## Al1 Ga1 O6 Sc2 (space group No. 8), +2.4% (010) biaxial strain, out-of-plane dimension fixed
GGA-PBE results
avg. NN distance r$_{NN}$: 1.965 angstrom
minimum first-shell distance around Ga: 1.874 angstrom
maximum first-shell bond length around gallium: 1.973 angstrom

## antifluorite Mg$_{2}$Si, using the Mg$_{2}$Ge cell parameters
GGA-PBEsol results
avg. NN distance r$_{NN}$: 2.754 angstrom
average of the 8 shortest interatomic distances from the Si site: 2.754 angstrom

## W3MoSe5Te3 (space group Pm), +3.6% shear strain between [010] and [001]
PBE+D3(BJ) results
avg. NN distance r$_{NN}$: 2.578 angstrom
minimum first-shell distance around Te: 2.696 angstrom
maximum first-shell bond length around tellurium: 2.713 angstrom

## S8 Sn3 V1 (space group No. 10), uniaxially strained by -2.4% along [010], zero transverse strain
PBE+D3(BJ) results
avg. NN distance r$_{NN}$: 2.476 angstrom
minimum first-shell distance around S: 2.367 angstrom
maximum first-shell bond length around sulfur: 2.601 angstrom

## C1 Ge1 Si10 (space group No. 8), sheared by +2.25% between the [010] and [001] axes
GGA-PBE results
avg. NN distance r$_{NN}$: 2.219 angstrom
minimum first-shell distance around Ge: 2.209 angstrom
maximum first-shell bond length around germanium: 2.454 angstrom

## Co1 Fe2 Ni2 (space group No. 107), uniaxially strained by -3.6% along [001], zero transverse strain
GGA-PBEsol results
avg. NN distance r$_{NN}$: 2.415 angstrom
minimum first-shell distance around Co: 2.395 angstrom
maximum first-shell bond length around cobalt: 2.465 angstrom

## Br1 Li1, 2D form
GGA-PBEsol results
avg. NN distance r$_{NN}$: 2.500 angstrom
thickness d from the bottommost to the topmost atom: 3.073 angstrom
unit cell dimension a: 4.247 angstrom
average of the 7 shortest interatomic distances from the Li site: 2.824 angstrom

## Ni1 Rb2 Te2 (space group No. 71), sheared by +3% between the [100] and [010] axes
GGA-PBE results
avg. NN distance r$_{NN}$: 3.007 angstrom
minimum first-shell distance around Rb: 3.688 angstrom
maximum first-shell bond length around rubidium: 4.726 angstrom

## Al1 Au1 Sn2 (space group No. 164), using the AuInSn$_{2}$ cell parameters
GGA-PBEsol results
avg. NN distance r$_{NN}$: 2.917 angstrom
average of the 8 shortest interatomic distances from the Al site: 3.037 angstrom

## Ni1 Ti2 (space group No. 140), using the Zr$_{2}$Ni cell parameters
r²SCAN results
avg. NN distance r$_{NN}$: 2.700 angstrom
average of the 15 shortest interatomic distances from the Ti site: 3.155 angstrom

## GeSiCSn (space group Cm), +1.5% biaxial strain in the (100) plane, other dimensions held
GGA-PBE results
avg. NN distance r$_{NN}$: 2.097 angstrom
minimum first-shell distance around Ge: 2.342 angstrom
maximum first-shell bond length around germanium: 2.722 angstrom

## Pb1 Pt1 S4 (space group No. 164), using the SnPtS$_{4}$ cell parameters
PBE+D3(BJ) results
avg. NN distance r$_{NN}$: 2.526 angstrom
average of the 6 shortest interatomic distances from the Pb site: 2.647 angstrom

## NbWMo2S8 (space group Imm2), +3% biaxial strain in the (010) plane, other dimensions held
PBE+D3(BJ) results
avg. NN distance r$_{NN}$: 2.430 angstrom
minimum first-shell distance around Nb: 2.457 angstrom
maximum first-shell bond length around niobium: 2.478 angstrom

## FeCo5Pt6 (space group Cmmm), +3% biaxial strain in the (001) plane, other dimensions held
GGA-PBE results
avg. NN distance r$_{NN}$: 2.693 angstrom
minimum first-shell distance around Pt: 2.693 angstrom
maximum first-shell bond length around platinum: 2.794 angstrom

## WMoO6 (space group P4cc), +1.5% uniaxial strain along [001], other dimensions held
GGA-PBEsol results
avg. NN distance r$_{NN}$: 1.815 angstrom
minimum first-shell distance around W: 1.761 angstrom
maximum first-shell bond length around tungsten: 1.902 angstrom

## Cd8 Cs1 Na1 Sb6 (space group No. 47), using the CsNaCd$_{8}$Bi$_{6}$ cell parameters
GGA-PBE results
avg. NN distance r$_{NN}$: 3.091 angstrom
average distance from the Sb site to the atoms in its nearest-neighbour shell: 3.008 angstrom

## anatase HfO$_{2}$, sheared by +1.2% between the [110] and [001] axes
GGA-PBEsol results
avg. NN distance r$_{NN}$: 2.047 angstrom
minimum first-shell distance around O: 2.047 angstrom
maximum first-shell bond length around oxygen: 2.117 angstrom

## klockmannite CuSe (space group No. 194), +1.6% (0001) biaxial strain, out-of-plane dimension fixed
GGA-PBEsol results
avg. NN distance r$_{NN}$: 2.381 angstrom
minimum first-shell distance around Cu: 2.323 angstrom
maximum first-shell bond length around copper: 2.447 angstrom

## C1 Hf1 (space group No. 225), using the TiC cell parameters
GGA-PBEsol results
avg. NN distance r$_{NN}$: 2.147 angstrom
average of the 6 shortest interatomic distances from the Hf site: 2.147 angstrom

## Bi1 Sb1 Te3, 2D form, in-plane ε$_{xx}$ = ε$_{yy}$ = -0.5%
GGA-PBEsol results
avg. NN distance r$_{NN}$: 3.009 angstrom
thickness d from the bottommost to the topmost atom: 7.478 angstrom
minimum first-shell distance around Bi: 3.052 angstrom
maximum first-shell bond length around bismuth: 3.197 angstrom

## C1 Cd1 O3 (space group No. 62), using the SrCO$_{3}$ cell parameters
GGA-PBEsol results
avg. NN distance r$_{NN}$: 1.475 angstrom
average of the 12 shortest interatomic distances from the Cd site: 2.715 angstrom

## Al1 N1, +2.4% (11-20) biaxial strain, out-of-plane dimension fixed
GGA-PBEsol results
avg. NN distance r$_{NN}$: 1.917 angstrom
minimum first-shell distance around Al: 1.917 angstrom
maximum first-shell bond length around aluminum: 1.938 angstrom

## Co4 Hf1 Si4 Zr1 (space group No. 65), sheared by +3.6% between the [010] and [100] axes
GGA-PBEsol results
avg. NN distance r$_{NN}$: 2.327 angstrom
minimum first-shell distance around Si: 2.206 angstrom
maximum first-shell bond length around silicon: 2.333 angstrom

## alpha-Si3N4 (space group P31c), -2.25% biaxial strain in the (0001) plane, other dimensions held
GGA-PBE results
avg. NN distance r$_{NN}$: 1.717 angstrom
minimum first-shell distance around Si: 1.712 angstrom
maximum first-shell bond length around silicon: 1.740 angstrom